Computed values

r²SCAN+rVV10 run on model ruthenium native oxide, disordered RuO₂ on Ru(0001), OH density 3.8 per nm², reaction Hacac → acac* + H* (by O-H scission; Hacac = acetylacetone (enol)), 1.57 nm² cell (remark: this method missed its lab check on barriers; a lower path may exist; one patch of a glass that a learned potential made) finished: surface reaction barrier starting from the adsorbed state = 0.44 eV, transition-state energy relative to the separated reactants = -0.99 eV
r²SCAN+rVV10 run on β-Si₃N₄(0001), surface coverage 6.0 NH₂ nm⁻² and 6.0 NH nm⁻², reaction N-H* + GaEt3 → N-GaEt2* + C2H6 (first ligand exchange), 1.50 nm² cell (remark: this method missed its lab check on barriers) finished: barrier height referenced to the adsorbed state = 1.37 eV, transition-state energy relative to the separated reactants = 0.16 eV, reverse barrier height with respect to the products in their adsorbed state = 1.41 eV, overall activation energy, largest rise from any state to a later one, with desorption included = 1.37 eV
rev-vdW-DF2//r²SCAN+rVV10 run on 4H-polytype SiC(0001̄) otherwise covered by H, reaction SiH3CH3(g) → SiH2CH3* + H* (dissociative adsorption) at two neighbouring top atoms (bare C and bare C), 0.98 nm² cell (remark: r2SCAN+rVV10 missed its lab check on barriers; a spin crossing wasn't calculated; its electronic state is in doubt) finished: barrier height referenced to the adsorbed state = 0.11 eV, transition-state energy relative to the separated reactants = -0.22 eV, activation energy of the reverse reaction = 4.12 eV, energetic span δE, max(Ej − Ei) with state j after state i = 0.11 eV
r²SCAN+rVV10 run on bare IrO₂(110) surface, etch step HCl(g) → Cl (on 1 Ir) + H (on 1 O) (HCl splitting its H-Cl bond, starting over Ir and O), 1.20 nm² cell (remark: not checked against measurements; no saddle was found) finished: activation barrier relative to the initial state = 0.00 eV
PBE0-D3(BJ) on r²SCAN+rVV10 geometries run on a-SiO_x with x = 1.75 (simulation cell: Si₄₀O₇₀), reaction Si-O + HF → Si-F + H-O of one molecule with one Si-O bond, at the bond with the lowest transition state found (remark: barely checked against measurements; the glass is a bond-switching model; probably about 0.2 eV too low, to judge by coupled cluster on molecules) finished: activation energy relative to the molecule's lowest-energy state next to the bond = 0.69 eV
optB88-vdW//r²SCAN+rVV10 run on clean (110) facet of W, reaction CoCp(CO)2 → C7H4CoO2* + H* (by C-H scission; CoCp(CO)2 = dicarbonyl(cyclopentadienyl)cobalt), 1.13 nm² cell (remark: r2SCAN+rVV10 missed its lab check on barriers; the adsorbed molecule has a nearly broken bond) finished: surface reaction barrier starting from the adsorbed state = 0.90 eV
optB88-vdW//r²SCAN+rVV10 run on amorphous HfO2 with 6.7 OH per nm², reaction SiMe(NMe2)3 → SiMe(NMe2)2* + NMe2* (SiMe(NMe2)3 = tris(dimethylamino)(methyl)silane), 1.19 nm² cell (remark: r2SCAN+rVV10 missed its lab check on barriers; one patch of a glass that a learned potential made) finished: surface reaction barrier starting from the adsorbed state = 1.56 eV, transition-state energy relative to the separated reactants = 0.21 eV
r²SCAN+rVV10 run on amorphous SiO2 with 1.4 free OH per nm², etch step (*O)3SiF + HCl(g) → (*O)2SiClF + *OH (HCl breaking the Si-O back bond), at the Si that starts bonded to F at 1.58, O at 1.63, O at 1.63 and O at 1.65 Å, whose 1.65 Å bond breaks, 1.45 nm² cell (remark: this method missed its lab check on barriers; one patch of a glass that a learned potential made; one site of one small amorphous model; other bonds change too; the surface is metastable, as it has a lower form) finished: E_act (adsorbed reactants → TS) = 1.36 eV, transition-state energy relative to the separated reactants = 0.89 eV, reverse barrier height = 2.18 eV, overall barrier height (largest energy of any state relative to any preceding state) = 1.36 eV
HSE06-D3(BJ)//r²SCAN+rVV10 run on Si(100)(2×1) with two H atoms per dimer (one on each Si), etch step (*O)2(*SiH)SiH + HCl(g) → (*O)(*SiH)SiHCl + *OH (HCl breaking the Si-O back bond; O inserted in two of its back bonds), 1.18 nm² cell (remark: r2SCAN+rVV10 missed its lab check on barriers) finished: E_act (adsorbed reactants → TS) = 0.66 eV, transition-state energy relative to the separated reactants = 0.34 eV, reverse barrier height = 0.48 eV, overall barrier height (largest energy of any state relative to any preceding state) = 0.66 eV
r²SCAN+rVV10 run on CoCl₂(101̄4) surface, ligand transfer Cl* + Zn(C2H5)2 → C2H5* + ZnCl(C2H5), which hands C2H5 to a top Co atom (originally bonded to 5 Cl), 1.49 nm² cell (remark: this method missed its lab check on barriers; a lower path may exist; a spin crossing wasn't calculated) finished: E(TS) − E(adsorbed state) = 0.82 eV, transition-state energy relative to the separated reactants = -0.07 eV
rev-vdW-DF2//r²SCAN+rVV10 run on O-covered TiN(111) (1 ML O in the sites the next N layer would occupy), 1/3 of the O carrying H, reaction O-H* + Mo(cht)(CO)3 → O-Mo(CO)3(cht·H)* (Mo(cht)(CO)3 = tricarbonyl(cycloheptatriene)molybdenum), 0.93 nm² cell (remark: r2SCAN+rVV10 missed its lab check on barriers; a higher saddle may lie on the way; a lower path may exist; crowded by its periodic images) finished: surface reaction barrier starting from the adsorbed state = 1.45 eV, transition-state energy relative to the separated reactants = 0.62 eV
ωB97M-V//r²SCAN+rVV10 with a CCSD(T) cluster correction run on Si₀.₇₅Ge₀.₂₅(001)-2×1 with H surface coverage, in-plane lattice constant fixed to that of Si (ε = −1.0%), reaction H* + H* → H2(g) (recombinative desorption) at the two atoms of one dimer (Ge-H and Ge-H), 2.36 nm² cell (remark: r2SCAN+rVV10 missed its lab check on barriers; one random arrangement of the alloy) finished: ΔE‡ = 2.52 eV, reverse barrier height with respect to the products in their adsorbed state = 1.01 eV
r²SCAN+rVV10 run on clean (111) facet of Cu, reaction RuCp2 → C10H9Ru* + H* (by C-H scission; RuCp2 = bis(cyclopentadienyl)ruthenium), 0.88 nm² cell (remark: this method missed its lab check on barriers) finished: surface reaction barrier starting from the adsorbed state = 1.03 eV, transition-state energy relative to the separated reactants = 0.22 eV
RPBE//r²SCAN+rVV10 run on bare Mo(110), reaction PhCOOH → C7H5O2* + H* (by C-H scission; PhCOOH = benzoic acid), 1.12 nm² cell (remark: r2SCAN+rVV10 missed its lab check on barriers) finished: surface reaction barrier starting from the adsorbed state = 1.02 eV, transition-state energy relative to the separated reactants = -0.48 eV
rev-vdW-DF2//r²SCAN+rVV10 run on a-TiO₂ with a surface OH coverage of 4.1 per nm², reaction MoO2(acac)2 → MoO2(acac)* + acac* (MoO2(acac)2 = bis(acetylacetonato)dioxomolybdenum), 1.46 nm² cell (remark: r2SCAN+rVV10 missed its lab check on barriers; a higher saddle may lie on the way; a lower, reacted state exists; an unconfirmed saddle; one patch of a glass that a learned potential made) finished: surface reaction barrier starting from the adsorbed state = 0.78 eV
optB88-vdW//r²SCAN+rVV10 run on adsorbate-free Si₀.₅Ge₀.₅(100) with p(2×2) dimer buckling, reaction B2H6 → B2H5* + H*, 1.22 nm² cell (remark: r2SCAN+rVV10 missed its lab check on barriers; a lower path may exist; one random arrangement of the alloy; other bonds change too) finished: surface reaction barrier starting from the adsorbed state = 0.23 eV, transition-state energy relative to the separated reactants = -0.17 eV
r²SCAN+rVV10 run on NiAl(110) with 1.1 Br per nm² on the terrace, etch step *Al + *Br → AlBr(g) (the Al is an adatom, and takes Br from the terrace), 0.92 nm² cell (remark: not checked against measurements; a higher saddle may lie on the way) finished: kinetic barrier = 0.14 eV, energy barrier of the back reaction from the adsorbed products = 1.14 eV, overall energy barrier, desorption included (largest energy rise from any state to any later state) = 2.88 eV
r²SCAN+rVV10 run on a-Al₂O₃ with a surface OH coverage of 7.2 per nm², reaction [C6H6N]* + Mo(C6H6)2 → [C6H6N]Mo(C6H6)* + C6H6 at a full inhibitor layer of aniline (bound by aniline + OH* → C6H6N* + H2O; 4.5 per nm²), 1.11 nm² cell (remark: not checked against measurements; a higher saddle may lie on the way; from a constrained structure, not a true saddle; one patch of a glass that a learned potential made; the slab has a lower form) finished: surface reaction barrier starting from the adsorbed state = 5.45 eV
r²SCAN+rVV10 run on clean Si(001)-2×1, with its top layer of Ge, reaction Pb (adatom) + Ge (top layer) → Pb (top layer) + Ge (adatom) (an adatom's exchange into the top layer), 2.36 nm² cell (remark: not checked against measurements; a spin crossing wasn't calculated; a structure isn't fully relaxed; its electronic state is in doubt) finished: ΔE‡ = 1.43 eV, activation energy of the reverse reaction = 0.67 eV
r²SCAN+rVV10 run on clean Ge(001)-2×1, with its top layer of As, reaction 2 As (top layer) → As2(g) + a dimer vacancy (desorption of a group V dimer) at the two atoms of one dimer (bare As and bare As), 2.56 nm² cell (remark: not checked against measurements; for the first to leave a perfect terrace; no saddle was found) finished: ΔE‡ = 5.35 eV
optB88-vdW//r²SCAN+rVV10 run on bare C54-TiSi2(001), reaction [C5H4N]* + MoO2Cl2 → Cl* + [C5H4N]MoO2Cl* at a full inhibitor layer of pyridine (bound by pyridine → C5H4N* + H*; 3.8 per nm²), 1.57 nm² cell (remark: not checked against measurements; from a constrained structure, not a true saddle; the adsorbed precursor is ionized, so this holds only at about one per cell; the slab has a lower form) finished: surface reaction barrier starting from the adsorbed state = 1.14 eV
r²SCAN+rVV10 run on H/Ge(001)-(2×1), reaction GaCl3(g) + H* → GaCl2* + HCl(g) (exchange with a surface group; the two bonds swap partners) at a surface Ge atom, 2.56 nm² cell (remark: not checked against measurements; a lower path may exist) finished: barrier height referenced to the adsorbed state = 1.14 eV, transition-state energy relative to the separated reactants = 0.31 eV, reverse barrier height with respect to the products in their adsorbed state = 0.71 eV, overall activation energy, largest rise from any state to a later one, with desorption included = 1.14 eV
ωB97M-V//r²SCAN+rVV10 run on β-ZrF4(100) with one added ZrF4 unit, ligand transfer F* + HCl → Cl* + HF, which hands Cl to the added Zr atom (originally bonded to 6 F), 1.54 nm² cell (remark: r2SCAN+rVV10 missed its lab check on barriers; the saddle may be that of another motion) finished: E(TS) − E(adsorbed state) = 0.27 eV, transition-state energy relative to the separated reactants = -0.20 eV, energy barrier of the back reaction from the adsorbed products = 0.47 eV, overall energy barrier, desorption included (largest energy rise from any state to any later state) = 1.06 eV
r²SCAN+rVV10 run on Ti(0001) with 0.8 Cl/nm² on the terrace, etch step *Ti + *Cl → TiCl(g) (the Ti is an adatom, and takes Cl from the terrace), 1.19 nm² cell (remark: not checked against measurements; r2SCAN+rVV10's magnetism here may be an artefact; the saddle may be that of another motion) finished: kinetic barrier = 0.22 eV, energy barrier of the back reaction from the adsorbed products = 0.18 eV
PBE0-D3(BJ) on r²SCAN+rVV10 geometries run on non-crystalline Al₃O₃N, reaction Al-O + H2O → Al-OH + H-O of one molecule with one Al-O bond, at one 1.72 Å bond picked as typical, with the attacked Al bonded to 3 O and 1 N, and the leaving O to 3 Al at angles of 109° and 144° to the bond (remark: barely checked against measurements; a learned potential made the glass; other bonds change too; probably about 0.2 eV too low, to judge by coupled cluster on molecules; the search is unsure in glasses with a metal; includes the molecule's move from another atom, where it may react more easily; the attacked bond doesn't fully break) finished: activation energy relative to the molecule's lowest-energy state next to the bond = 0.31 eV
HSE06-D3(BJ)//r²SCAN+rVV10 run on H-covered Si(001)-2×1, with one P atom just under the site, reaction Ge2H6(g) + H* → GeH3* + GeH4(g) (exchange with a surface group; the two bonds swap partners) at a surface Si atom, 2.36 nm² cell (remark: not checked against measurements; a lower path may exist; its electronic state is in doubt) finished: barrier height referenced to the adsorbed state = 2.06 eV, transition-state energy relative to the separated reactants = 1.54 eV, reverse barrier height with respect to the products in their adsorbed state = 2.12 eV, overall activation energy, largest rise from any state to a later one, with desorption included = 2.06 eV
r²SCAN+rVV10 run on wurtzite CoO(0001) with 5.7 bridging OH per nm² (a model of cobalt's native oxide), reaction O-H* + SiMe3(NMe2) → O-SiMe3* + HNMe2 (SiMe3(NMe2) = (dimethylamino)trimethylsilane), 1.40 nm² cell (remark: this method missed its lab check on barriers; a lower path may exist; the saddle may be that of another motion) finished: surface reaction barrier starting from the adsorbed state = 0.84 eV, transition-state energy relative to the separated reactants = 0.03 eV
rev-vdW-DF2//r²SCAN+rVV10 run on clean Si(001)-(2×1) surface with a nearby Sb atom in the nearest equivalent top site without a bond to the reaction site, reaction BH3(g) → BH2* + H* (dissociative adsorption) at the two atoms of one dimer (bare Si and bare Si), 2.36 nm² cell (remark: r2SCAN+rVV10 missed its lab check on barriers) finished: barrier height referenced to the adsorbed state = 0.06 eV, transition-state energy relative to the separated reactants = -1.92 eV, activation energy of the reverse reaction = 0.05 eV
r²SCAN+rVV10 run on 2×1-reconstructed clean Si(001), reaction BH3(g) → BH2* + H* (dissociative adsorption; BH2 goes to the Sn atom and H to the Si atom) at the two atoms of one dimer (bare Si and bare Sn), 2.36 nm² cell (remark: this method missed its lab check on barriers) finished: barrier height referenced to the adsorbed state = 0.23 eV, transition-state energy relative to the separated reactants = -1.42 eV, activation energy of the reverse reaction = 0.25 eV
optB88-vdW//r²SCAN+rVV10 run on (0001) surface of ruthenium with all fcc hollow sites occupied by hydrogen atoms, reaction H2 → H* + H*, 1.01 nm² cell (remark: r2SCAN+rVV10 missed its lab check on barriers) finished: surface reaction barrier starting from the adsorbed state = 1.01 eV, transition-state energy relative to the separated reactants = 0.95 eV
HSE06-D3(BJ)//r²SCAN+rVV10 run on Cu₂O(100) with a bridging OH density of 5.6 nm⁻², as a model of the native oxide on Cu, reaction O-[C4H12NSi]* + MoCl5 → O-MoCl4* + [C4H12NSi]Cl at a full inhibitor layer of bis(dimethylamino)dimethylsilane (bound by SiMe2(NMe2)2 + H* → SiC4H12N* + C2H7N; 1.4 per nm²), less one molecule per cell,, 1.43 nm² cell (remark: not checked against measurements; its electronic state is in doubt) finished: surface reaction barrier starting from the adsorbed state = 3.15 eV, adsorbed-product state energy with respect to the isolated reactants = -1.19 eV, net reaction energy with reactants and products at infinite separation = -1.42 eV
HSE06-D3(BJ)//r²SCAN+rVV10 run on AlN(0001) with every outermost Al atom capped, 75% by NH₂ and 25% by NH₃, reaction N-H* + Hf(MeCp)2Me2 → N-Hf(MeCp)2Me* + CH4 (with that N pulled off the surface in the product's settled form, so that the unit has no bond to the surface; Hf(MeCp)2Me2 = dimethylbis(methylcyclopentadienyl)hafnium), 1.00 nm² cell (remark: r2SCAN+rVV10 missed its lab check on barriers; the polar slab has an unscreened field; the saddle covers only part of the step) finished: surface reaction barrier starting from the adsorbed state = 2.23 eV, transition-state energy relative to the separated reactants = 1.43 eV